DFT results

amorphous InGaZnO4 (cooled at 270 K/ps), Zn atom (bonded to 4 O; to 5 O without the defect; 2.36 Å from the defect) at an O vacancy holding one H (charge -1; as H on metal; the missing O was bonded to 1 In and 3 Zn; nearest metals In at 1.6 Å, In at 1.8 Å, Zn at 2.0 Å, Zn at 3.6 Å and In at 3.9 Å) by r²SCAN (remark: not checked against measurements; a learned potential made the glass; metals trap two of the electrons, and in HSE06 such forms are almost never as stable as charge +1; includes a lasting rearrangement of the glass; without the cell's charged background, about 0.2 eV higher per unit of positive charge; with the core hole its sign may differ) => initial-state contribution to the Zn 1s binding energy shift from the average over Zn atoms in the defect-free film 0.29 eV, defect-induced initial-state shift in the Zn 1s binding energy of the same atom 0.67 eV